First-principles data

We ran HSE06-D3(BJ)//r2SCAN+rVV10 on the reaction In-O-H* + ZrCl4 → In-O-ZrCl3* + HCl (next cycle's ligand exchange; following O-H* + InMe3 → O-InMe2* + CH4 and then O-InMe2* + H2O → O-InMe(OH)* + CH4 and then O-InMe(OH)* + H2O → O-In(OH)2* + CH4; the grafted In is bonded to one O and one OH of the surface) on OH-terminated α-cristobalite SiO2(101) with 4.9 OH nm⁻² as single silanols (1.63 nm² surface cell) (remark: r2SCAN+rVV10 missed its lab check on barriers; a lower path may exist; the starting surface has a lower form) and found that its activation energy from the adsorbed state is 1.20 eV, its ΔE‡ relative to separated reactants is -0.87 eV, its Ea,rev (from adsorbed products) is 0.03 eV and its maximum rise in energy from any state to a later one on the full reaction and desorption profile is 1.48 eV.
When the reaction PHC(CH3)3* → PC(CH3)3* + H* (decomposition of an adsorbed fragment; the group's H moves to a surface Ge atom that is three or more bonds from its site, and its P atom bonds to a surface Ge atom that is two bonds from its site) at the two atoms of one dimer (Ge-PHC(CH3)3 and Ge-H) on otherwise unpassivated Ge(001)-(2×1) (surface cell area 2.56 nm²) is calculated with HSE06-D3(BJ)//r2SCAN+rVV10 (remark: r2SCAN+rVV10 missed its lab check on barriers), the activation barrier is 1.50 eV and the ΔE‡_rev is 1.16 eV.